| compound | space group | case | theory | remark | result |
|---|---|---|---|---|---|
| reaction IrCp(CO)2* + O* → Ir(CO)2* + cyclo[CH(O)CHCHCHCH]* on Ir(100) | - | - | rev-vdW-DF2 | this method puts whole depositions too far uphill; an adsorbate's ring lies on the surface, and has nearly left its metal | surface reaction energy ΔE, each adsorbate in its own cell 0.12 eV |
| gaseous InMe2(OMe) | - | name: methoxodimethylindium | G0W0@ωB97X-D3(BJ)//ωB97X-D3(BJ) | not checked against measurements | BE of occupied level 2 (levels counted from the highest, degeneracies grouped) 10.0 eV; BE of occupied level 3 (levels counted from the highest, degeneracies grouped) 12.1 eV; BE of occupied level 4 (levels counted from the highest, degeneracies grouped) 13.9 eV; BE of occupied level 5 (levels counted from the highest, degeneracies grouped) 14.0 eV; BE of occupied level 6 (levels counted from the highest, degeneracies grouped) 14.2 eV; BE of occupied level 7 (levels counted from the highest, degeneracies grouped) 14.6 eV |
| reaction Ru(Me-amd)2(CO)2* → Ru(Me-amd)2(CO)* + CO* on Ru(0001) | - | Me-amd: N,N'-dimethylacetamidinate | optB88-vdW//rev-vdW-DF2 | the same calculation in rev-vdW-DF2 missed its lab check; the barrier may be far too high, as the path may not begin at the reactant's lowest pose | E$_a$ from the adsorbed reactant 0.25 eV; transition-state level on the energy profile, with the gas-phase reactant as zero -4.36 eV |
| a Ga dangling bond (backed by three N) near the interface of SiO2 on the polar faces of GaN | - | 0.7 Å into the GaN from interface 1, the Ga face, (0001), of GaN against SiO2, total charge 0, reaction: among the atoms of Ga• + H2S, a step that breaks Ga-O, Ga-O and S-H and forms Ga-H and Ga-S | HISS | one path at one site in one model; a more direct path may be much lower; the top is that of the reactants' approach, before the bond breaks; more than one step, with one saddle converged; not checked against measurements | ΔE$_{TS}$ vs. DB⁰ + H$_2$S(g) 1.42 eV |
| pristine MgO (100) facet | - | surface Mg atom (bonded to 5 O, and to F of the adsorbate; 0.1 Å above the adsorbate-free surface's top heavy atom) beside reacted NF3 (split into FN (on Mg and O) and 2 × F (on Mg)), adsorption density 0.71 nm⁻² | PBEsol ΔSCF on r2SCAN+rVV10 geometries | its lab check passed, but had no case like this; its calibration, in a metal, may not carry over; other products may be lower | BE(Mg 2p3/2) relative to E$_{vac}$ of the surface prior to adsorption (single-line experimental calibration) 53.98 eV |
| wurtzite indium nitride | P6$_3$mc, No. 186 | manganese on the indium site (Mn$_{\mathrm{In}}$) | r2SCAN | - | net atomic charge of Mn from Bader analysis, defect charge state +2 1.68 e |
| TaN(100) (cubic, clean, distorted) | - | surface Ta atom (bonded to 5 N, and to S of the adsorbate; 0.7 Å below the adsorbate-free surface's top heavy atom) beside intact adsorbed thiophene, adsorption density 0.65 nm⁻² | RPBE ΔSCF on r2SCAN+rVV10 geometries | its lab check passed, but had no case like this; the thin slab distorts; the surface is metastable, as it has a lower form; the slab is probably too thin, so it may be 0.4 eV off | Ta 4f7/2 binding energy shift relative to the substrate peak -0.17 eV |
| O penetration into TiSi(210) (Si/Ti termination) | - | axes b < c < a, 1.0 O atoms/nm², from its most stable site up to 2.15 Å deep to that 2.15 to 4.3 Å deep | rev-vdW-DF2 | not checked against measurements; a host atom moved far off its site | ZPE-uncorrected overall barrier 1.23 eV; barrier zero-point correction ΔZPE -0.01 eV; prefactor of the rate constant at 300 °C 5.4e+12 s⁻¹ |